Simulation summary

gaseous Sn(NEtMe)3, name: tris(ethylmethylamido)tin by binary-encounter-Bethe (BEB) theory on G0W0 levels//ωB97X-D3(BJ) (remark: not checked against measurements) → total electron-impact ionization cross section at 50 eV 38.5 Å², total electron-impact ionization cross section at 70 eV 40.2 Å², total electron-impact ionization cross section at 100 eV 38.6 Å², total electron-impact ionization cross section at 200 eV 30.1 Å², total electron-impact ionization cross section at 500 eV 17.4 Å², total electron-impact ionization cross section at 1000 eV 10.5 Å²
gaseous GaH(OH2), name: aquahydridogallium by binary-encounter-Bethe (BEB) theory on G0W0 levels//ωB97X-D3(BJ) (remark: not checked against measurements) → total electron-impact ionization cross section at 50 eV 6.84 Å², total electron-impact ionization cross section at 70 eV 7.05 Å², total electron-impact ionization cross section at 100 eV 6.80 Å², total electron-impact ionization cross section at 200 eV 5.53 Å², total electron-impact ionization cross section at 500 eV 3.48 Å², total electron-impact ionization cross section at 1000 eV 2.21 Å²
gaseous Cr(CO)5(PH3), name: pentacarbonyl(phosphine)chromium by binary-encounter-Bethe (BEB) theory on G0W0 levels//ωB97X-D3(BJ) (remark: not checked against measurements) → total electron-impact ionization cross section at 50 eV 21.5 Å², total electron-impact ionization cross section at 70 eV 23.7 Å², total electron-impact ionization cross section at 100 eV 23.9 Å², total electron-impact ionization cross section at 200 eV 20.2 Å², total electron-impact ionization cross section at 500 eV 12.5 Å², total electron-impact ionization cross section at 1000 eV 7.74 Å²
gaseous Fe(PF3), name: (trifluorophosphine)iron by binary-encounter-Bethe (BEB) theory on G0W0 levels//ωB97X-D3(BJ) (remark: not checked against measurements; a ground state's spin is unsure) → total electron-impact ionization cross section at 50 eV 9.51 Å², total electron-impact ionization cross section at 70 eV 10.5 Å², total electron-impact ionization cross section at 100 eV 10.8 Å², total electron-impact ionization cross section at 200 eV 9.60 Å², total electron-impact ionization cross section at 500 eV 6.33 Å², total electron-impact ionization cross section at 1000 eV 4.04 Å²
gaseous La(SiMe3)Cl2, name: dichloro(trimethylsilyl)lanthanum by binary-encounter-Bethe (BEB) theory on Hartree-Fock orbitals with an ωB97M-V threshold (remark: not checked against measurements) → total electron-impact ionization cross section at 50 eV 22.6 Å², total electron-impact ionization cross section at 70 eV 23.5 Å², total electron-impact ionization cross section at 100 eV 22.4 Å², total electron-impact ionization cross section at 200 eV 17.2 Å², total electron-impact ionization cross section at 500 eV 9.82 Å², total electron-impact ionization cross section at 1000 eV 5.88 Å²
gaseous Rh(NH3), name: amminerhodium by binary-encounter-Bethe (BEB) theory on Hartree-Fock orbitals with an ωB97M-V threshold (remark: not checked against measurements) → total electron-impact ionization cross section at 50 eV 11.0 Å², total electron-impact ionization cross section at 70 eV 11.3 Å², total electron-impact ionization cross section at 100 eV 10.9 Å², total electron-impact ionization cross section at 200 eV 8.77 Å², total electron-impact ionization cross section at 500 eV 5.23 Å², total electron-impact ionization cross section at 1000 eV 3.19 Å²
gaseous RhH(chd), name: (1,3-cyclohexadiene)hydridorhodium by binary-encounter-Bethe (BEB) theory on G0W0 levels//ωB97X-D3(BJ) (remark: not checked against measurements) → total electron-impact ionization cross section at 50 eV 23.0 Å², total electron-impact ionization cross section at 70 eV 24.0 Å², total electron-impact ionization cross section at 100 eV 23.2 Å², total electron-impact ionization cross section at 200 eV 18.4 Å², total electron-impact ionization cross section at 500 eV 10.8 Å², total electron-impact ionization cross section at 1000 eV 6.54 Å²
gaseous RhCp(C2Me2), name: (2-butyne)(cyclopentadienyl)rhodium by binary-encounter-Bethe (BEB) theory on G0W0 levels//ωB97X-D3(BJ) (remark: not checked against measurements) → total electron-impact ionization cross section at 50 eV 29.5 Å², total electron-impact ionization cross section at 70 eV 30.7 Å², total electron-impact ionization cross section at 100 eV 29.7 Å², total electron-impact ionization cross section at 200 eV 23.4 Å², total electron-impact ionization cross section at 500 eV 13.7 Å², total electron-impact ionization cross section at 1000 eV 8.32 Å²
gaseous Mo(NtBu)(NMe2)2, name: (tert-butylimido)bis(dimethylamido)molybdenum by binary-encounter-Bethe (BEB) theory on G0W0 levels//ωB97X-D3(BJ) (remark: not checked against measurements; a ground state's spin is unsure) → total electron-impact ionization cross section at 50 eV 37.3 Å², total electron-impact ionization cross section at 70 eV 39.0 Å², total electron-impact ionization cross section at 100 eV 37.6 Å², total electron-impact ionization cross section at 200 eV 29.5 Å², total electron-impact ionization cross section at 500 eV 17.2 Å², total electron-impact ionization cross section at 1000 eV 10.4 Å²
gaseous AlH(SiMe3), name: hydrido(trimethylsilyl)aluminium by binary-encounter-Bethe (BEB) theory on G0W0 levels//ωB97X-D3(BJ) (remark: not checked against measurements) → total electron-impact ionization cross section at 50 eV 17.8 Å², total electron-impact ionization cross section at 70 eV 17.9 Å², total electron-impact ionization cross section at 100 eV 16.7 Å², total electron-impact ionization cross section at 200 eV 12.4 Å², total electron-impact ionization cross section at 500 eV 6.97 Å², total electron-impact ionization cross section at 1000 eV 4.14 Å²
gaseous RuMe(CO), name: carbonyl(methyl)ruthenium by binary-encounter-Bethe (BEB) theory on G0W0 levels//ωB97X-D3(BJ) (remark: not checked against measurements) → total electron-impact ionization cross section at 50 eV 13.5 Å², total electron-impact ionization cross section at 70 eV 14.2 Å², total electron-impact ionization cross section at 100 eV 13.8 Å², total electron-impact ionization cross section at 200 eV 11.1 Å², total electron-impact ionization cross section at 500 eV 6.65 Å², total electron-impact ionization cross section at 1000 eV 4.06 Å²
gaseous Sn(NEtMe)2, name: bis(ethylmethylamido)tin by binary-encounter-Bethe (BEB) theory on G0W0 levels//ωB97X-D3(BJ) (remark: not checked against measurements) → total electron-impact ionization cross section at 50 eV 27.0 Å², total electron-impact ionization cross section at 70 eV 28.0 Å², total electron-impact ionization cross section at 100 eV 26.9 Å², total electron-impact ionization cross section at 200 eV 20.9 Å², total electron-impact ionization cross section at 500 eV 12.0 Å², total electron-impact ionization cross section at 1000 eV 7.24 Å²
gaseous AlH(AsH3), name: (arsine)hydridoaluminium by binary-encounter-Bethe (BEB) theory on G0W0 levels//ωB97X-D3(BJ) (remark: not checked against measurements) → total electron-impact ionization cross section at 50 eV 10.6 Å², total electron-impact ionization cross section at 70 eV 10.2 Å², total electron-impact ionization cross section at 100 eV 9.10 Å², total electron-impact ionization cross section at 200 eV 6.41 Å², total electron-impact ionization cross section at 500 eV 3.44 Å², total electron-impact ionization cross section at 1000 eV 2.01 Å²
gaseous MoO(NH2)2, name: diamidooxomolybdenum by binary-encounter-Bethe (BEB) theory on G0W0 levels//ωB97X-D3(BJ) (remark: not checked against measurements; a ground state's spin is unsure) → total electron-impact ionization cross section at 50 eV 12.3 Å², total electron-impact ionization cross section at 70 eV 13.0 Å², total electron-impact ionization cross section at 100 eV 12.8 Å², total electron-impact ionization cross section at 200 eV 10.4 Å², total electron-impact ionization cross section at 500 eV 6.21 Å², total electron-impact ionization cross section at 1000 eV 3.79 Å²
gaseous Hf(MeCp), name: (methylcyclopentadienyl)hafnium by binary-encounter-Bethe (BEB) theory on G0W0 levels//ωB97X-D3(BJ) (remark: not checked against measurements) → total electron-impact ionization cross section at 50 eV 21.7 Å², total electron-impact ionization cross section at 70 eV 21.9 Å², total electron-impact ionization cross section at 100 eV 20.6 Å², total electron-impact ionization cross section at 200 eV 15.7 Å², total electron-impact ionization cross section at 500 eV 8.98 Å², total electron-impact ionization cross section at 1000 eV 5.39 Å²
gaseous Ir(C2H4)(CO), name: carbonyl(ethylene)iridium by binary-encounter-Bethe (BEB) theory on G0W0 levels//ωB97X-D3(BJ) (remark: not checked against measurements) → total electron-impact ionization cross section at 50 eV 15.9 Å², total electron-impact ionization cross section at 70 eV 16.6 Å², total electron-impact ionization cross section at 100 eV 16.1 Å², total electron-impact ionization cross section at 200 eV 12.9 Å², total electron-impact ionization cross section at 500 eV 7.63 Å², total electron-impact ionization cross section at 1000 eV 4.64 Å²